{"compound": "amorphous InGaZnO₄ generated with a cooling rate of 270 K/ps", "system": "O atom (neighbours Ga at 1.86 Å (which has 4 O), Zn at 1.90 Å (4 O), In at 2.10 Å (4 O); 2.7 Å from the defect) at an O vacancy (charge +1; the missing O was bonded to 2 In and 1 Zn; nearest metals Zn at 1.9 Å, In at 2.2 Å, In at 2.5 Å, Zn at 2.8 Å and Zn at 3.1 Å)", "method": "LAK on r2SCAN geometries", "remark": "not checked against measurements; a learned potential made the glass; this form is never the stable one in HSE06", "¹⁷O Fermi contact term [MHz]": -63.8, "smallest-magnitude ¹⁷O A-tensor principal component [MHz]": -53.4, "¹⁷O hyperfine coupling A_yy (intermediate-magnitude principal value) [MHz]": -53.5, "principal value of A(¹⁷O) with the largest magnitude [MHz]": -84.5}